DFT results

harmonic transition-state theory on optB88-vdW//rev-vdW-DF2 run on HCl(ads) → Cl(ads) + H(ads) on Mo(110) with 8.0 Cl atoms per nm² preadsorbed, 1.12 nm² of surface per periodic cell (remark: the same calculation in rev-vdW-DF2 missed its lab check on clean surfaces' barriers; the layer rearranges into a higher form than its reference, and a lower one may exist; the saddle is mainly another motion than the bond's breaking) finished: log10 of the forward rate constant in s⁻¹ (200 °C) = 7.5, log10 of the forward rate constant in s⁻¹ (300 °C) = 8.2, log10 of the forward rate constant in s⁻¹ (400 °C) = 8.7, log10 of the backward rate constant in s⁻¹ (300 °C, per site at unit coverages) = -0.5
rev-vdW-DF2 run on pseudomorphic Zn on bare TiN(100) (remark: the same calculation in r2SCAN+rVV10 missed its lab check on wetting) finished: energy per atom to add monolayer 1 from the unstrained bulk metal (negative if it wets) = 0.38 eV, energy per atom to add monolayer 2 from the unstrained bulk metal = 0.11 eV, energy per atom to add monolayer 3 from the unstrained bulk metal = 0.02 eV, change in surface energy from the first monolayer, against the bulk metal = 0.69 J/m², binding energy per atom of the first monolayer against free atoms (positive if bound) = 0.72 eV
PBEsol on HSE06 geometries run on HfSiO4 (I41/amd), B on Si's site, charge 0, spin 1/2, about Cs symmetry, nucleus: O with 1 B at 1.63 Å and 2 Hf at 2.30 to 2.37 Å, with the most spin finished: isotropic ¹⁷O hyperfine coupling a = -23.3 MHz, axial ¹⁷O hyperfine coupling b (A∥ = a + 2b) = -84.5 MHz, quadrupole coupling eQVzz/h of ¹⁷O = -7.26 MHz, net spin on the atom (in its Voronoi cell) = 0.575 electrons
B2GP-PLYP-D3(BJ)//ωB97X-D3(BJ) run on gaseous OsMe4, name: tetramethylosmium (remark: not checked against measurements) finished: vertical ionization energy = 7.22 eV, adiabatic ionization energy = 7.13 eV, adiabatic electron affinity = 0.13 eV, anion vertical detachment energy = 1.33 eV
ωB97M-V//r²SCAN+rVV10 run on WF6 adsorbed on the fluorinated m-HfO2(-111) surface with a surface F density of 18.3 nm⁻², undissociated, 0.76 molecules/nm² (remark: not checked against measurements; the surface is metastable, as it has a lower form; a bond of the surface opens) finished: adsorption energy (negative if bound) = -0.49 eV
ωB97M-V//ωB97X-D3(BJ) run on gaseous Ir(OH)2, name: dihydroxoiridium (remark: a ground state's spin is unsure; spin-contaminated) finished: electronic energy of the quartet relative to the doublet = 0.00 eV
LAK on r²SCAN geometries run on amorphous In-Ga-Zn oxide (In:Ga:Zn = 1:1:4), O atom (of a hydroxyl; neighbours Ga at 1.99 Å (which has 5 O), Zn at 2.01 Å (4 O), Zn at 2.18 Å (5 O); H at 0.979 Å; 0.98 Å from the defect) at interstitial H (charge +1; as a hydroxyl; nearest metals Zn at 2.4 Å, Ga at 2.5 Å, Zn at 2.7 Å, Zn at 2.7 Å and Zn at 2.7 Å) (remark: such values missed their lab check; a learned potential made the glass; includes a lasting rearrangement of the glass) finished: quadrupole coupling C_Q of ¹⁷O = -6.37 MHz, field-gradient asymmetry η = 0.10
CCSD(T)//ωB97X-D3(BJ) run on gaseous MnO3Cl, name: chlorotrioxomanganese (remark: not checked against measurements; a large triples correction) finished: vertical ionization energy = 12.88 eV, adiabatic ionization energy (the cation is rearranged) = 12.14 eV